molecular N2 trapped interstitially in an amorphous In/Ga/Zn oxide, In:Ga:Zn = 2:1:2, averaged over sites lining the voids by DD-PBE0 (remark: a learned potential made the glass; not checked against measurements; a lower hop is often missed; one hop doesn't show how mobile it is) -> lowest single-jump migration energy Em of N2 (charge 0) 1.34 eV
gaseous CrO2I2, name: diiododioxochromium by B2GP-PLYP-D3(BJ)//ωB97X-D3(BJ) (remark: not checked against measurements; the double hybrid and the other functionals disagree; spin-contaminated; this method's vertical and adiabatic electronic energies are in an impossible order, so at least one is poor) -> EA_adiab 1.06 eV
a-InGaZnO4 (cooling rate 3 K/ps), O atom (of a hydroxyl; neighbours Ga at 1.89 Å (which has 4 O), Zn at 2.03 Å (4 O), Zn at 2.13 Å (5 O); H at 1.018 Å; 1.02 Å from the defect) at interstitial H (charge +1; as a hydroxyl; nearest metals Ga at 2.2 Å, Zn at 2.4 Å, Zn at 2.4 Å, Zn at 2.5 Å and In at 2.7 Å) by LAK ΔSCF on r2SCAN geometries (remark: a learned potential made the glass; without the cell's charged background, about 0.2 eV higher per unit of positive charge) -> core-electron binding energy shift ΔCEBE of O 1s from the O mean in the defect-free film 1.12 eV
amorphous In-Ga-Zn oxide (In:Ga:Zn = 1:4:1), O atom (bonded to 2 Ga and 1 Zn; 3.69 Å from the defect) at an O vacancy holding one H (charge -1; as H on metal; the missing O was bonded to 3 Ga; nearest metals Ga at 1.7 Å, Ga at 1.7 Å, Ga at 1.7 Å, Ga at 3.5 Å and Ga at 3.7 Å) by HSE06 on r2SCAN geometries (remark: such values missed their lab check; a learned potential made the glass; metals trap two of the electrons, and in HSE06 such forms are almost never as stable as charge +1) -> oxygen-17 quadrupolar coupling C_Q 4.82 MHz